DFT results

| Crystal | Symmetry | Functional | Remark | Result |
|---|---|---|---|---|
| Pd6ScO8 | Fm-3m | r2SCAN | - | N(E_F) 0.54 per eV per atom |
| Y6Bi5Sb | C2/m | r²SCAN+rVV10 | - | Im ε_inter at ħω = 3 eV 13; Im ε_inter at ħω = 5 eV 8.3 |
| Sc5TiCu4 | P4/mmm | r2SCAN | - | elastic constant C11 135 GPa; elastic constant C12 62.0 GPa; elastic constant C13 64.7 GPa; elastic constant C33 127 GPa; elastic constant C44 47.8 GPa; elastic constant C66 44.2 GPa |
| TaNb | Fd-3m | r2SCAN | - | average volume of tantalum atoms by Bader partitioning 19.0 Å^3; average volume of niobium atoms by Bader partitioning 17.1 Å^3 |
| Er2CuB4O10 | P2_1/c | r²SCAN+U | - | avg. spin mag. moment per Cu (own + induced) 1 μB |
| Rb2PbZn2S4 | C2/m | HSE06 | - | calculated band gap 2.29 eV |
| LiGaCl4 | P2_1/c | r2SCAN | - | average volume of lithium atoms by Bader partitioning 3.9 Å^3; average volume of gallium atoms by Bader partitioning 10.9 Å^3; average volume of chlorine atoms by Bader partitioning 33.1 Å^3 |
| Mg2ZrCo | P4mm | r2SCAN | metallic, and in good metals electrons carry most of the heat | B/G 1.36; longitudinal speed of sound 5.38 km/s; shear wave velocity 3.28 km/s; average speed of sound 3.62 km/s; Debye temp. 402 K; minimum lattice thermal conductivity 0.93 W/mK |